Computed values

We ran HSE06//r²SCAN+rVV10 on the reaction HF(g) → HF(surface, split or whole) on hydroxylated α-Al2O3(1-102), with 4.1 terminal OH and 4.1 bridging OH per nm², after adsorbing 1.6 HF per nm² (1.22 nm² cell) (remark: not checked against measurements; the starting surface has a lower form) and found that its mean energy change of the reaction on going from zero to this coverage is -2.29 eV and its average ΔE of reaction over the coverage range from 0.8 per nm² to the present coverage is -2.29 eV.
We ran RPBE//r²SCAN+rVV10 on the reaction H(g) → H(surface) on H-covered Nb(110) at a coverage of 13.0 H atoms/nm², starting from the clean surface (0.92 nm² cell) (remark: r2SCAN+rVV10 missed its lab check) and found that its mean energy change of the reaction on going from zero to this coverage is -3.08 eV.
We ran (RPA+rSE)@PBEsol//r²SCAN+rVV10 on the reaction O(surface) + H2S(g) → S(surface) + H2O(g) on initially bare tetragonal SrTiO3(001), SrO-ended, after replacing 9.9 O per nm² by S (1.21 nm² cell) (remark: not checked against measurements; rSE may overbind here; the slab may be too thin; this coverage is unstable against its neighbours, or a lower structure was missed) and found that its mean energy change of the reaction on going from zero to this coverage is 0.21 eV.
We ran RPBE//r²SCAN+rVV10 on the reaction HF(g) → HF(surface, split or whole) on restructured amorphous SiO₂ surface bearing OH groups following uptake of 5.5 HF per nm² (1.45 nm² cell) (remark: not checked against measurements; a rebuilt layer, which a real surface needn't reach; one patch of a glass that a learned potential made) and found that its average ΔE of reaction over the coverage range from 4.1 per nm² to the present coverage is -0.19 eV.
When the reaction 1/2 N2(g) → N(surface) on N-covered Al(100) at a coverage of 3.1 N atoms/nm², starting from the clean surface (1.27 nm² cell) is calculated with r²SCAN+rVV10 (remark: this method missed its lab check; a rebuilt layer, which a real surface needn't reach), the mean energy change of the reaction on going from zero to this coverage is -1.71 eV and the average ΔE of reaction over the coverage range from 0.8 per nm² to the present coverage is -1.88 eV.
We ran rev-vdW-DF2//r²SCAN+rVV10 on the reaction 1/2 N2(g) → N(surface) on Ge(100)-p(2×2) + 12.5 N/nm², adsorbed on the bare buckled-dimer surface (1.28 nm² cell) (remark: r2SCAN+rVV10 missed its lab check on metals; a rebuilt layer, which a real surface needn't reach) and found that its average ΔE of reaction over the coverage range from 9.4 per nm² to the present coverage is -0.15 eV.
When the reaction 1/2 I2(g) → I(surface) on I-covered Au(100) at a coverage of 5.9 I atoms/nm², starting from the clean surface (1.34 nm² cell) is calculated with RPBE//r²SCAN+rVV10 (remark: r2SCAN+rVV10 missed its lab check), the mean energy change of the reaction on going from zero to this coverage is -0.56 eV and the average ΔE of reaction over the coverage range from 3.0 per nm² to the present coverage is -0.39 eV.
We ran rev-vdW-DF2//r²SCAN+rVV10 on the reaction HCl(g) → HCl(surface, split or whole) on HCl-covered GaAs(110) (8.9 HCl/nm², initially bare) (1.35 nm² cell) (remark: r2SCAN+rVV10 missed its lab check on metals; a rebuilt layer, which a real surface needn't reach) and found that its mean energy change of the reaction on going from zero to this coverage is -0.80 eV and its average ΔE of reaction over the coverage range from 6.7 per nm² to the present coverage is -0.53 eV.
When the reaction H2O(g) → O(surface) + H2(g) on Si₀.₅Ge₀.₅(100) p(2×2) buckled-dimer surface with 0.8 O atoms nm⁻² adsorbed on the initially clean surface (1.23 nm² cell) is calculated with RPBE//r²SCAN+rVV10 (remark: r2SCAN+rVV10 missed its lab check on metals; a rebuilt layer, which a real surface needn't reach; one random arrangement of the alloy), the mean energy change of the reaction on going from zero to this coverage is -0.84 eV.
We ran rev-vdW-DF2//r²SCAN+rVV10 on the reaction OH(surface) + 1/2 Cl2(g) → Cl(surface) + 1/2 O2(g) + 1/2 H2(g) on GaN(101̄0) whose top Ga and N atoms carry one OH and one H respectively, after Cl has displaced 4.1 OH per nm² (0.99 nm² cell) (remark: not checked against measurements) and found that its mean energy change of the reaction on going from zero to this coverage is 1.09 eV.
We ran RPBE//r²SCAN+rVV10 on the reaction 1/2 H2(g) → H(surface) on hexagonal 4H-SiC(112̄0), initially bare, with H adsorbed at 7.5 per nm² (1.07 nm² cell) (remark: r2SCAN+rVV10 missed its lab check on metals) and found that its mean energy change of the reaction on going from zero to this coverage is -1.10 eV and its average ΔE of reaction over the coverage range from 3.7 per nm² to the present coverage is -1.10 eV.
When the reaction HCl(g) → Cl(surface) + 1/2 H2(g) on Cl-covered Pd(100) at a coverage of 19.8 Cl atoms/nm², starting from the clean surface (1.21 nm² cell) is calculated with RPBE//r²SCAN+rVV10 (remark: r2SCAN+rVV10 missed its lab check; a rebuilt layer, which a real surface needn't reach; its electronic state is in doubt; r2SCAN+rVV10's magnetism here may be an artefact), the mean energy change of the reaction on going from zero to this coverage is 0.18 eV.
We ran RPBE//r²SCAN+rVV10 on the reaction 1/2 S2(g) → S(surface) on S-covered Ag(111) at a coverage of 10.4 S atoms/nm², starting from the clean surface (0.86 nm² cell) (remark: r2SCAN+rVV10 missed its lab check; a rebuilt layer, which a real surface needn't reach) and found that its mean energy change of the reaction on going from zero to this coverage is -0.69 eV and its average ΔE of reaction over the coverage range from 7.0 per nm² to the present coverage is -0.57 eV.
We ran RPBE//r²SCAN+rVV10 on the reaction HCl(g) → Cl(surface) + 1/2 H2(g) on Cl-covered CoSi₂(111), Si-Co-Si trilayer terminated (3.6 Cl per nm², starting from the bare surface) (1.10 nm² cell) (remark: not checked against measurements) and found that its mean energy change of the reaction on going from zero to this coverage is -0.64 eV.
When the reaction 1/2 F2(g) → F(surface) on F-covered Rh(111) at a coverage of 24.1 F atoms/nm², starting from the clean surface (0.75 nm² cell) is calculated with r²SCAN+rVV10 (remark: this method missed its lab check; a rebuilt layer, which a real surface needn't reach; r2SCAN+rVV10's magnetism here may be an artefact), the mean energy change of the reaction on going from zero to this coverage is -2.37 eV and the average ΔE of reaction over the coverage range from 16.1 per nm² to the present coverage is -2.18 eV.
When the reaction O(surface) + 1/2 S2(g) → S(surface) + 1/2 O2(g) on bixbyite Y₂O₃(111), initially bare, in which S has replaced 3.1 O nm⁻² (1.94 nm² cell) is calculated with r²SCAN+rVV10 (remark: not checked against measurements), the mean energy change of the reaction on going from zero to this coverage is 1.59 eV.
When the reaction S(g) → S(surface) on S-covered Cu(100) at a coverage of 7.9 S atoms/nm², starting from the clean surface (1.01 nm² cell) is calculated with RPBE//r²SCAN+rVV10 (remark: r2SCAN+rVV10 missed its lab check), the mean energy change of the reaction on going from zero to this coverage is -3.76 eV.
We ran RPBE//r²SCAN+rVV10 on the reaction Cl(g) → Cl(surface) on rearranged bare β-Si₃N₄(0001) after chlorine adsorption to a coverage of 2.7 nm⁻² (1.50 nm² cell) (remark: not checked against measurements; a rebuilt layer, which a real surface needn't reach; its edge-sharing tetrahedra may be unusually reactive) and found that its mean energy change of the reaction on going from zero to this coverage is -2.99 eV.
When the reaction 1/2 F2(g) → F(surface) on initially bare W(100), after adsorbing 15.0 F per nm² (0.80 nm² cell) is calculated with rev-vdW-DF2//r²SCAN+rVV10 (remark: r2SCAN+rVV10 missed its lab check; r2SCAN+rVV10's magnetism here may be an artefact), the mean energy change of the reaction on going from zero to this coverage is -4.18 eV and the average ΔE of reaction over the coverage range from 10.0 per nm² to the present coverage is -3.59 eV.
We ran r²SCAN+rVV10 on the reaction S(g) → S(surface) on initially clean TiN(100) after adsorption of 16.8 S atoms per nm² (0.71 nm² cell) (remark: not checked against measurements; a rebuilt layer, which a real surface needn't reach; the slab may be too thin) and found that its mean energy change of the reaction on going from zero to this coverage is -3.37 eV.
We ran rev-vdW-DF2//r²SCAN+rVV10 on the reaction HCl(g) → HCl(surface, split or whole) on a-HfO₂ (6.7 OH/nm²) with 1.7 HCl/nm² adsorbed (1.20 nm² cell) (remark: not checked against measurements; a rebuilt layer, which a real surface needn't reach; one patch of a glass that a learned potential made) and found that its mean energy change of the reaction on going from zero to this coverage is -1.49 eV and its average ΔE of reaction over the coverage range from 0.8 per nm² to the present coverage is -1.41 eV.
We ran RPA@PBEsol//r²SCAN+rVV10 on the reaction 1/2 Br2(g) → Br(surface) on initially bare InP(110), after adsorbing 1.4 Br per nm² (1.47 nm² cell) (remark: r2SCAN+rVV10 missed its lab check on metals) and found that its mean energy change of the reaction on going from zero to this coverage is -1.32 eV.
We ran r²SCAN+rVV10 on the reaction N(g) → N(surface) on Si(100)-p(2×2) + 3.4 N/nm², adsorbed on the bare buckled-dimer surface (1.18 nm² cell) (remark: this method missed its lab check on metals; a rebuilt layer, which a real surface needn't reach) and found that its mean energy change of the reaction on going from zero to this coverage is -6.24 eV.
We ran rev-vdW-DF2//r²SCAN+rVV10 on the reaction HCl(g) → HCl(surface, split or whole) on H-terminated diamond(100)-(2×1), one H per dimer atom, after adsorption of 2.0 HCl per nm² (1.01 nm² cell) (remark: r2SCAN+rVV10 missed its lab check on metals; a rebuilt layer, which a real surface needn't reach) and found that its mean energy change of the reaction on going from zero to this coverage is 0.38 eV and its average ΔE of reaction over the coverage range from 1.0 per nm² to the present coverage is -0.26 eV.